Q: What does r2SCAN+rVV10 give for Br-covered Al(110) at a coverage of 6.7 Br atoms/nm², starting from the clean surface (surface area of 0.90 nm² per cell)?
A: The number of broken back bonds in the cell is 0.0.

Task: estimate the r2SCAN+rVV10 result for initially bare CoSi2(111), ending in a Si-Co-Si trilayer, after adsorbing 24.6 H per nm² (surface area of 1.10 nm² per cell) (remark: a rebuilt layer, which a real surface needn't reach).
Answer: number of broken back bonds in the cell 2

Task: estimate the r2SCAN+rVV10 result for hydroxylated anatase TiO2(001) with a terminal OH coverage of 4.7 per nm², in which 3.1 OH per nm² have been replaced by Cl (surface area of 1.28 nm² per cell).
Answer: number of broken back bonds in the cell 0.0

Task: estimate the r2SCAN+rVV10 result for initially bare Cu(110), after adsorbing 5.6 I per nm² (0.72 nm² cell).
Answer: number of broken back bonds in the cell 0.0

Q: What does r2SCAN+rVV10 give for a reconstruction of the clean β-phase Si3N4 (0001) face, with 2.7 N removed per nm² and 3 Cl put in place of each (surface area of 1.50 nm² per cell) (remark: a rebuilt layer, which a real surface needn't reach)?
A: The number of broken back bonds in the cell is 3.

Task: estimate the r2SCAN+rVV10 result for F-exchanged Si(100)-(2×1):Cl (one Cl per dimer atom) with 1.7 Cl per nm² converted to F (surface area of 1.18 nm² per cell).
Answer: number of broken back bonds in the cell 0.0

Task: estimate the r2SCAN+rVV10 result for initially bare Si0.5Ge0.5(100), with buckled dimers (p(2×2)), after adsorbing 8.2 F per nm² (surface area of 1.23 nm² per cell) (remark: a rebuilt layer, which a real surface needn't reach; one random arrangement of the alloy).
Answer: number of broken back bonds in the cell 12

Task: estimate the r2SCAN+rVV10 result for a rearranged hydroxyl-terminated (OH) hexagonal La2O3(0001) slab after HF adsorption at 3.3 molecules nm⁻² (surface area of 1.20 nm² per cell) (remark: a rebuilt layer, which a real surface needn't reach).
Answer: number of broken back bonds in the cell 10

Task: estimate the r2SCAN+rVV10 result for hydroxylated m-HfO2(001) (7.6 bridging OH/nm²) after adsorption of 0.9 HF/nm² (surface area of 1.05 nm² per cell).
Answer: number of broken back bonds in the cell 0.0

Q: What does r2SCAN+rVV10 give for the reconstructed fluorinated wurtzite ZnO(10-10) surface bearing F, after adsorption of 6.0 HF molecules per nm² (surface area of 1.34 nm² per cell) (remark: a rebuilt layer, which a real surface needn't reach)?
A: The number of broken back bonds in the cell is 18.

Task: estimate the r2SCAN+rVV10 result for initially bare MgO(100), after replacing 8.5 O per nm² by 2 F each (1.41 nm² cell) (remark: a rebuilt layer, which a real surface needn't reach).
Answer: number of broken back bonds in the cell 4

Task: estimate the r2SCAN+rVV10 result for the (0001) surface of α-Al2O3 with 5.1 HBr per nm² adsorbed on the clean surface (surface area of 1.37 nm² per cell).
Answer: number of broken back bonds in the cell 0.0